Computed values

At the r2SCAN+rVV10 level, AgSn15Te16 [Im-3m] shows a computed band-gap energy of 0.00 eV. According to HSE06, Ba₂Ti₃Nb₄O₁₈ [P2₁/c, no. 14] has a computed band-gap energy of 4.39 eV. According to HSE06, Ag₃TaSe₄ [P4̄3m, no. 215] has a computed band-gap energy of 2.47 eV. According to r2SCAN+rVV10, tetragonal calcium titanium oxide perovskite has a computed band-gap energy of 2.77 eV. In experiments on CaTiO3 (orthorhombic, Pnma), the band gap is 3.6 eV. According to HSE06, perovskite neodymium manganite (remark: 4f levels left out) has a computed band-gap energy of 0.00 eV. At the HSE06 level, Ag₁₆Cu₈TcP₇Se₃₂ [P1, no. 1] shows a computed band-gap energy of 1.29 eV. At the HSE06 level, SnIrSe [P2₁, no. 4] shows a computed band-gap energy of 1.21 eV. At the HSE06 level, CuMg₃₀AlO₃₂ [P4/mmm, no. 123] shows a computed band-gap energy of 3.54 eV.